Computed values

Calculations on a Cu2Au5(001) slab [C2/c] (10.9 Å film) with HSE06 (remark: doubtful: it includes the strain energy of another functional's geometry) yield a surface energy σ of 1.01 J/m2. With DD-r2SCANH, we obtain for AlGa2InS6 [C2/c] a computed largest energy gap near the Fermi level of 2.695 eV and a computed energy gap between occupied and unoccupied states of 2.695 eV. Calculations on Zn2Hg2CdS5 [R3m] with PBEsol yield an elastic stiffness constant C33 of 122.1 GPa, an elastic stiffness constant C44 of 18.07 GPa, a Hill-averaged Poisson ratio of 0.356, a polycrystalline longitudinal elastic wave velocity v_l of 3.966 km/s, a v_t (polycrystal) of 1.876 km/s and a Debye temperature derived from elastic moduli of 222.1 K. Calculations on Pb_As (site 2 of 5) in BeAs2 [C2/c] (1 in 16) with r2SCAN yield a computed energy gap between occupied and unoccupied states of 0.000 eV.